At the rev-vdW-DF2//r2SCAN+rVV10 level, the reaction Al(iBu)3 → Al(iBu)2* + iBu* (Al(iBu)3 = triisobutylaluminium) at a full inhibitor layer of aniline (bound by aniline → C6H6N* + ½ H2; 1.9 per nm²) on clean Ru(0001) (1.57 nm² cell) (remark: not checked against measurements; an unconfirmed saddle) shows a saddle-point energy relative to the isolated reactants of -0.25 eV and an activation barrier from the adsorbed state of 1.42 eV.

At the HSE06-D3(BJ)//r2SCAN+rVV10 level, the reaction O-[C3H9Si]* + Mo(MeCp)(CO)2(NO) → O-Mo(CO)2(NO)* + [C3H9Si]MeCp (Mo(MeCp)(CO)2(NO) = dicarbonyl(methylcyclopentadienyl)(nitrosyl)molybdenum) at a full inhibitor layer of (dimethylamino)trimethylsilane (bound by SiMe3(NMe2) + H* → SiC3H9* + C2H7N; 2.8 per nm²) on amorphous SiO2 with 4.1 OH/nm² (1.45 nm² cell) (remark: not checked against measurements; from a constrained structure, not a true saddle; one patch of a glass that a learned potential made; the slab has a lower form) shows a saddle-point energy relative to the isolated reactants of 3.78 eV and an activation barrier from the adsorbed state of 4.43 eV.

At the ωB97M-V//r2SCAN+rVV10 level, the reaction [C6H5N]H* + Hf(NMe2)4 → [C6H5N]Hf(NMe2)3* + HNMe2 (Hf(NMe2)4 = tetrakis(dimethylamido)hafnium) at a full inhibitor layer of aniline (bound by aniline + OH* → C6H6N* + H2O; 4.6 per nm²), less one molecule per cell, on hydroxylated monoclinic HfO2(-111), with 2.3 terminal OH and 2.3 bridging OH per nm² (1.31 nm² cell) (remark: not checked against measurements; from a constrained structure, not a true saddle) shows a saddle-point energy relative to the isolated reactants of 3.09 eV and an activation barrier from the adsorbed state of 3.96 eV.

According to optB88-vdW//r2SCAN+rVV10, the reaction [C8H18O3P]H* + Hf(NMe2)4 → [C8H18O3P]Hf(NMe2)3* + HNMe2 (Hf(NMe2)4 = tetrakis(dimethylamido)hafnium) at a full inhibitor layer of octylphosphonic acid (bound by OctPO3H2 → PC8H18O3* + ½ H2; 5.4 per nm²) on bare W(110) (1.48 nm² cell) (remark: not checked against measurements; from a constrained structure, not a true saddle) has a saddle-point energy relative to the isolated reactants of 8.39 eV and an activation barrier from the adsorbed state of 9.22 eV.

At the optB88-vdW//r2SCAN+rVV10 level, the reaction HfCp(NMe2)3 → C11H22HfN3* + H* (by C-H scission; HfCp(NMe2)3 = (cyclopentadienyl)tris(dimethylamido)hafnium) at a full inhibitor layer of butanoic acid (bound by nPrCOOH → C4H7O2* + ½ H2; 6.1 per nm²) on clean Cu(111) (1.48 nm² cell) (remark: not checked against measurements; a surface atom is drawn up, over an unknown barrier; from a constrained structure, not a true saddle; the inhibitors move aside, over an unknown barrier) shows a saddle-point energy relative to the isolated reactants of 2.68 eV, an activation barrier from the adsorbed state of 3.44 eV and an increase in TS energy caused by the inhibitor, relative to the uninhibited surface, each at its best site of 3.22 eV.

At the r2SCAN+rVV10 level, the reaction Mo(CO)6 → Mo(CO)5* + CO* at a full inhibitor layer of hexafluoroacetylacetone (enol) (bound by Hhfac → C5HO2F6* + ½ H2; 2.8 per nm²), less one molecule per cell, on bare TiN(100) surface (1.78 nm² cell) (remark: not checked against measurements; its electronic state is in doubt) shows a saddle-point energy relative to the isolated reactants of 0.74 eV, an activation barrier from the adsorbed state of 1.54 eV, an increase in TS energy caused by the inhibitor, relative to the uninhibited surface, each at its best site of 1.83 eV and an energy of the adsorbed products relative to the separated reactants of -0.02 eV.

At the rev-vdW-DF2//r2SCAN+rVV10 level, the reaction MoO2Cl2 → MoOCl* + O* + Cl* (in which further bonds part too) on W-terminated WC(0001), bare (0.88 nm² cell) (remark: r2SCAN+rVV10 missed its lab check on barriers; a lower path may exist; a structure isn't fully relaxed; other bonds change too) shows a saddle-point energy relative to the isolated reactants of -3.09 eV.